First-principles data

O_i near the a-HfO$_2$/a-InGaZn$_4$O$_7$ interface, depth of 4.0 Å in amorphous InGaZn$_4$O$_7$ from interface 2, 1 O neighbor(s) in charge state +2, 4 Zn neighbor(s) in charge state -2 / r2SCAN (remark: one site in one model; the glass itself may hold the carrier; the same calculation in HSE06 missed its lab check) / Fermi level above the amorphous InGaZn$_4$O$_7$ VBM at which charge states 0 and -2 have equal formation energy 0.81 eV
the aqueous cleavage of the Si-N bond of SiF3-NHCH3 (a cluster model of SiCN) by HF2⁻, 3 further explicit waters, etchant at 1 mol/L, associative path / LC-ωPBE-D3(BJ)/SMD//B3LYP-D4 (remark: this method missed its lab check) / ΔG$_{RC}$ relative to isolated reactants (T = 25 °C) 30.9 kJ/mol / ΔG for forming the first intermediate, an adduct, from the separate reactants at 25 °C -14.6 kJ/mol / TS2 free energy vs. free reactants (2 H transfers, 25 °C) -5.4 kJ/mol / ΔG(IM2) relative to isolated reactants (adduct, T = 25 °C) -53.7 kJ/mol / Gibbs free energy of TS3 (Si-F bond formation) relative to the separated reactants at 25 °C -34.0 kJ/mol / Gibbs free energy change for forming the third intermediate (adduct) from the isolated reactants at 25 °C -107.8 kJ/mol